First-principles data

1. m-hafnium oxide, substitutional mercury on the hafnium site (Hg_Hf), charge -1, spin 1/2, about C1 symmetry, nucleus: O with 2 Hf at 2.06 to 2.08 Å and 1 Hg at 2.21 Å, with the most spin: r2SCAN on HSE06 geometries quadrupole coupling eQVzz/h of ¹⁷O -6.64 MHz, net spin on the atom (in its Voronoi cell) 0.311 electrons
2. α-alumina (R-3c, rhombohedral), carbon–carbon complex (C_O–C_O), charge -1, spin 1/2, about C1 symmetry, nucleus: O with 4 Al at 1.83 to 2.10 Å, 3.56 Å from the atom with the most spin: HSE06 hybrid DFT (remark: the sign means little, as η is near 1) quadrupole coupling eQVzz/h of ¹⁷O -1.95 MHz, field-gradient asymmetry η 0.95
3. m-zirconia, substitutional cobalt on the zirconium site (Co_Zr), charge +1, spin 2, about C1 symmetry, nucleus: O with 1 Co at 2.19 Å and 2 Zr at 2.25 to 2.28 Å, 2.19 Å from the atom with the most spin: r2SCAN on HSE06 geometries (remark: a lower, rearranged state exists; the ground state is unsure) quadrupole coupling eQVzz/h of ¹⁷O -13.6 MHz, net spin on the atom (in its Voronoi cell) 0.916 electrons
4. HZO (Pc, monoclinic), aluminum–hydrogen complex (Al_Hf–Hᵢ), polar orthorhombic phase, Hf and Zr in alternate (001) planes, charge -1, spin 1/2, about C1 symmetry, nucleus: O with 2 Hf at 2.13 to 2.26 Å and 2 Zr at 2.15 to 2.21 Å, 2.21 Å from the atom with the most spin: PBEsol on HSE06 geometries (remark: this charge is never the stable one; the sign means little, as η is near 1) quadrupole coupling eQVzz/h of ¹⁷O 0.98 MHz
5. β-gallium oxide (C2/m, monoclinic), iron–zinc complex (Fe_Ga–Zn_Ga), charge +1, spin 3/2, on the Ga site with 4 O at a mean 1.84 Å and the Ga site with 6 O at a mean 2.00 Å, about C1 symmetry, nucleus: O with 1 Fe at 1.72 Å, 1 Zn at 2.07 Å and 1 Ga at 2.10 Å, 1.72 Å from the atom with the most spin: r2SCAN on HSE06 geometries (remark: the ground state is unsure) quadrupole coupling eQVzz/h of ¹⁷O -5.07 MHz, net spin on the atom (in its Voronoi cell) 0.297 electrons
6. rock-salt magnesium oxide, substitutional sulfur on the oxygen site (S_O), charge +1, spin 1/2, about D2h symmetry, nucleus: O with 6 Mg at 2.10 to 2.14 Å, 3.0 Å from the atom with the most spin, mean of 8 alike: r2SCAN on HSE06 geometries quadrupole coupling eQVzz/h of ¹⁷O -0.55 MHz, net spin on the atom (in its Voronoi cell) 0.025 electrons
7. α-quartz germanium dioxide, aluminum–phosphorus complex (Al_Ge–P_Ge), charge +1, spin 1/2, about C1 symmetry, nucleus: O with 1 Ge at 1.83 Å and 1 Al at 1.85 Å, with the most spin: r2SCAN on HSE06 geometries (remark: HSE06, which gave the structure, may spread the hole too far) quadrupole coupling eQVzz/h of ¹⁷O -9.36 MHz, net spin on the atom (in its Voronoi cell) 0.670 electrons
8. zircon (ZrSiO₄), lanthanum–yttrium complex (La_Zr–Y_Zr), charge 0, spin 1, about C1 symmetry, nucleus: O with 1 Si at 1.60 Å, 1 Y at 2.29 Å and 1 La at 2.40 Å, 5.61 Å from the atom with the most spin: r2SCAN on HSE06 geometries (remark: the defect's images may have set the spin's place) quadrupole coupling eQVzz/h of ¹⁷O -4.85 MHz, net spin on the atom (in its Voronoi cell) 0.303 electrons
9. wurtzite gallium nitride, iron–oxygen complex (Fe_Ga–O_N), charge 0, spin 2, about Cs symmetry, nucleus: O with 3 Ga at 1.96 to 1.98 Å and 1 Fe at 2.20 Å, part of the defect, 2.2 Å from the atom with the most spin: r2SCAN on HSE06 geometries quadrupole coupling eQVzz/h of ¹⁷O 2.71 MHz, net spin on the atom (in its Voronoi cell) 0.048 electrons
10. zircon-type hafnium silicate, lanthanum–silicon complex (La_Hf–Si_Hf), charge -2, spin 1/2, about C1 symmetry, nucleus: O with 1 Si at 1.63 Å and 1 Hf at 2.09 Å, 2.2 Å from the atom with the most spin: PBEsol on HSE06 geometries (remark: the sign means little, as η is near 1) quadrupole coupling eQVzz/h of ¹⁷O 2.96 MHz